{"formula": "zincite (zinc oxide)", "case": "Ag-Li pair (Ag_Zn–Li_Zn), most stable configuration of each charge state", "xc": "HSE06", "remark": "not checked against measurements", "CTL (0/-1) referenced to the valence band edge, cell volume changed hydrostatically by -1.5% [eV]": 0.677, "CTL (0/-1) referenced to the valence band edge, cell volume changed hydrostatically by +1.5% [eV]": 0.712, "CTL (0/-1) referenced to the valence band edge, -2% in-plane biaxial strain on (001) [eV]": 0.542, "(0/-1) charge transition level above the VBM at -1% strain under uniaxial stress along [100], most favorable defect orientation [eV]": 0.677, "(0/-1) charge transition level above the VBM at +1% strain under uniaxial stress along [100], most favorable defect orientation [eV]": 0.723}
{"formula": "free-standing slab model of the (101) surface of polar orthorhombic Pmn2_1 HfO₂ containing 6 cation layers", "case": "indexed to 3.4 Å × 5.1 Å × 3.8 Å, 2 H₂O on each surface per 26 Å² of cell area, surfaces labelled according to the as-cut polarization", "xc": "r²SCAN+rVV10", "remark": "not checked against measurements; the film left that phase as it relaxed, and what it became depends on the search", "slab energy in excess of the bulk crystal and free H₂O at 0 K, divided by the total area of both surfaces [J/m2]": -0.273, "energy above the monoclinic bulk (space group P21/c), with H₂O referenced to the free molecule at 0 K [meV per cation]": 35.8}
{"formula": "GaAs(100)-(2×2), ending in As-S pairs", "case": "band of the As-S stretch of S bonded to As and two Ga (one mode per cell), 1.3 nm² cell", "xc": "GGA-PBEsol", "remark": "not checked against measurements", "absolute IR intensity A per cell (E-field perpendicular to the surface) [km/mol]": 0.5}
{"formula": "unpassivated Rh(111) surface", "case": "reaction NMe2* → NMe* + CH3* (ligand's decomposition on a metal; following HNMe2 → NMe2* + H), 0.99 nm² supercell", "xc": "r²SCAN+rVV10", "remark": "not checked against measurements; r2SCAN+rVV10's magnetism here may be an artefact", "reaction energy [eV]": -0.15, "reaction energy for forming the product at the most favourable site found [eV]": -0.41}
{"formula": "2H-aluminum nitride", "case": "B-Ca pair (B_Al–Ca_Al), charge +1, C1 symmetry, local vibrational mode: the highest of 2, mainly a stretch of N-B", "xc": "r²SCAN", "change in harmonic wavenumber when the defect's boron-11 atom is replaced by boron-10 [1/cm]": 33.5, "Δω_harm (¹⁴N → ¹⁵N at an N site 1.45 Å from the defect B) [1/cm]": -13.0}
{"formula": "boron arsenide", "sg": "F-43m, No. 216", "case": "constant hydrostatic P = 8 GPa, tension ∥ [111], other σij relaxed, σ and ε referenced to the state under P alone", "xc": "GGA-PBEsol", "tensile Cauchy stress σ at a strain of 15% [GPa]": 37.4, "tensile Cauchy stress σ at a strain of 17.5% [GPa]": 38.5, "tensile Cauchy stress σ at a strain of 20% [GPa]": 37.7, "tensile Cauchy stress σ at a strain of 22.5% [GPa]": 32.7}
{"formula": "ceria (CeO₂)", "case": "Sc substitutional on Ce, spin-polarized, total moment 2 μB at charge state +1 and 1 μB at charge state 0", "xc": "HISS", "remark": "the same atoms are lower as another defect; the carrier changes its orbital on the way; such barriers missed their lab check, and real ones can be far lower", "Marcus activation energy for electron capture by the defect in charge state +1 [eV]": 0.63, "activation barrier for capture of a hole at charge 0, Marcus model [eV]": 0.00}
{"formula": "hexagonal germanium dioxide", "case": "Hf-H pair (Hf_Ge–Hᵢ), charge +1, C1 symmetry, local vibrational mode: the 2nd highest of 3, a bend or wag of H across its bond to O", "xc": "PBEsol at r²SCAN's lattice", "harmonic wavenumber [1/cm]": 1275}
{"formula": "solid Zr(C16H25NSi)(NMe2)2 (C16H25NSi has SMILES CC(C)(C)[N-][Si](C)(C)[c-]1cc2c(c1)C1CCC2C1)", "case": "molecular crystal, space group Pbca, 8 formula units per primitive cell, an ordered model of a disordered crystal", "xc": "r²SCAN-D4//rev-vdW-DF2", "remark": "the same calculation in rev-vdW-DF2 missed its lab check on differences between like compounds", "static-lattice sublimation energy [kJ/mol]": 110.7, "sublimation enthalpy at 298 K from the static energy with a −2RT correction [kJ/mol]": 105.7, "DFT-D4 dispersion term in the electronic sublimation energy [kJ/mol]": 79.9}
{"formula": "monoclinic gallium oxide", "case": "Li substitutional on Ga, charge -1, spin 1/2, on the Ga site with 4 O at a mean 1.84 Å, about Cs symmetry, nucleus: Ga with 6 O at 1.84 to 2.13 Å, 4.3 Å from the atom with the most spin, mean of 2 alike", "xc": "r²SCAN on HSE06 geometries", "CQ(⁶⁹Ga) [MHz]": -24.5, "∫(ρ↑ − ρ↓) dV over the atom's Voronoi cell [electrons]": 0.000}
{"formula": "amorphous indium-gallium oxide (1:2 In:Ga)", "case": "Ga atom (bonded to 4 O; 2.95 Å from the defect) at an O vacancy (charge 0; the missing O was bonded to 3 In and 1 Ga; nearest metals In at 1.7 Å, Ga at 2.1 Å, In at 2.3 Å, In at 2.4 Å and Ga at 3.0 Å)", "xc": "r²SCAN", "remark": "such values missed their lab check; a learned potential made the glass", "gallium-71 quadrupolar coupling C_Q [MHz]": 25.2, "ηQ": 0.81}
{"formula": "N monovacancy near the interface of h-BN-capped monolayer WSe₂", "case": "5.1 Å into the h-BN from interface 1, at a site bonded to 3 B, Fermi level at the VBM of monolayer WSe2, against N2 molecules", "xc": "HSE06+D3(BJ)", "remark": "one site in one model; not checked against measurements", "defect formation energy in charge state 0 [eV]": 8.29}
{"formula": "shorted MIM structure with tantalum-terminated TaN(111) plates and a (100)-oriented P42/nmc Hf₀.₅Zr₀.₅O₂ dielectric", "case": "8 cation planes thick, ordered alloy, clamped to the polar phase's lattice, pseudocubic indices, fourfold axis in the plane along the polar phase's long axis, rock-salt TaN strained to fit the film, abrupt single-domain model, at the narrower of its two interfaces", "xc": "r²SCAN+rVV10", "remark": "not checked against measurements; some inner layers became distorted; an electrode reconstructed; the film reconstructed here", "interface distance d from the film's terminal cations to the electrode's first atomic layer [Å]": 2.70, "intralayer buckling of the electrode's 1st layer [Å]": 0.53, "areal Bader charge density of the nearer half of the electrode [e/nm²]": 3.59, "⟨q_Bader⟩ of the film's outermost O atoms [e]": -1.35, "maximum protrusion of film oxygen beyond the film's outermost cations [Å]": 1.54}
{"formula": "Bi_5/1T-PtSe₂ (monolayer)", "case": "lowest-energy structure found, unreacted with the surface", "xc": "rev-vdW-DF2", "remark": "the same calculation in r2SCAN+rVV10 missed its lab check", "Eb = [n E_adatom/slab − E_cluster/slab − (n − 1) E_slab]/n [eV]": 1.52, "dissociation energy for loss of one atom as an isolated adatom [eV]": 1.28, "average energy per atom needed to remove all atoms of the cluster from the surface to vacuum as free atoms [eV]": 2.37, "energy cost of dividing into two surface-bound clusters with 3 and 2 atoms [eV]": 1.80}
{"formula": "As at the Cu(111)/bcc Ta(110) coincidence interface", "case": "solute coverage 1 atom per 0.78 nm², 14:10 coincidence cell, 10.2° rotation, Ta strained 3.1% and -2.7%", "xc": "r²SCAN", "remark": "this method missed its lab check; an idealized interface, with no sites tried inside the Ta; the conductor would break within itself first", "Rice-Wang change in work of separation per solute atom, solute on the Cu fracture surface (negative if embrittling) [eV]": -0.64, "change in work of separation per area for cleavage that leaves the solute on copper [J/m2]": -0.13}
{"formula": "H-terminated Ge(110) (one H per surface Ge atom)", "case": "etch step (*Ge)(*GeH)2GeCl + HF(g) → (*Ge)(*GeH)GeClF + *GeH2 (HF breaking the Ge-Ge chain bond), cell area 1.36 nm²", "xc": "HSE06-D3(BJ)//r²SCAN+rVV10", "remark": "r2SCAN+rVV10 missed its lab check on barriers", "intrinsic activation barrier (referenced to the adsorbed reactants) [eV]": 2.60, "transition-state energy relative to the separated reactants [eV]": 2.32, "reverse barrier height [eV]": 1.23}